DFT results

CaLaIrCu [Amm2], (110) surface, 8.6 Å film; hybrid DFT (HSE06) (remark: doubtful: it includes the strain energy of another functional's geometry); E<sub>surf</sub>: 0.8 J/m^2
Hf3TiPd2 [P4mm], (110) surface, 9.1 Å film; DFT (r2SCAN); E<sub>surf</sub>: 2.0 J/m^2
(11-20)-oriented SrPt<sub>2</sub>Si surface [P6<sub>2</sub>22], 7.2 Å film; DFT (PBEsol); E<sub>surf</sub>: 1.5 J/m^2
MgSc2Se [R-3m], (11-20) surface, 5.4 Å film; vdW-DF2 (remark: doubtful: it includes the strain energy of another functional's geometry); E<sub>surf</sub>: 0.8 J/m^2
K6O2Se [P-31m], (11-20) surface, 3.4 Å film; r2SCAN+D3(BJ)-ATM; E<sub>surf</sub>: 0.3 J/m^2
(010)-oriented CoGa<sub>2</sub> surface [Fddd], 4.3 Å film; DFT (PBEsol); E<sub>surf</sub>: 1.6 J/m^2
(10-10)-oriented Zr<sub>2</sub>Ta<sub>3</sub>Ir surface [P6<sub>3</sub>/mmc], 9.5 Å film; DFT (r2SCAN); E<sub>surf</sub>: 2.5 J/m^2
(10-10)-oriented BaGdO<sub>3</sub> surface [R-3c], 3.6 Å film; hybrid DFT (HSE06) (remark: doubtful: it includes the strain energy of another functional's geometry); E<sub>surf</sub>: 0.6 J/m^2
(001)-oriented MnSi<sub>2</sub> surface [I4/mmm], 11.0 Å film; DFT (r2SCAN) (remark: doubtful); E<sub>surf</sub>: 2.1 J/m^2
(110)-oriented thortveitite-type Sc<sub>2</sub>Ge<sub>2</sub>O<sub>7</sub> surface, 5.1 Å film; rigid-ion Morse (force field); E<sub>surf</sub>: 1.0 J/m^2
(001)-oriented CsAuSe<sub>2</sub>S surface [C2/c], 14.1 Å film; PET-OMat-S (machine-learned potential); E<sub>surf</sub>: 0.0 J/m^2
La2NiSn4 [Amm2], (110) surface, 4.8 Å film; HSE12s (remark: doubtful: it includes the strain energy of another functional's geometry); E<sub>surf</sub>: 1.0 J/m^2